DFT results

Task: estimate the r2SCAN+rVV10 result for a Pca2_1 Hf0.5Zr0.5O2 (101) slab in vacuum (8 cation layers) (polar c axis, layer-by-layer Hf/Zr ordering, 3 adsorbed NH3 per face per 37 Å² surface unit cell) (remark: not checked against measurements; it may have no barrier to the lower form; only metastable).
Answer: mean metal–NH2 distance for NH2 bonded to 1 metal atom at the positive polar face 2.13 Å, average QTAIM charge of NH2 with 1 cation neighbor at the surface with positive polarization charge -0.65 e, mean Bader charge of NH3 bound to no cations (at the polarization's positive face) 0.01 e, mean metal–NH3 distance for NH3 bonded to 1 metal atom at the positive polar face 2.39 Å, average QTAIM charge of NH3 with 1 cation neighbor at the surface with positive polarization charge 0.04 e and mean cation–O bond length for 3-coordinate O on the positively polarized surface 2.12 Å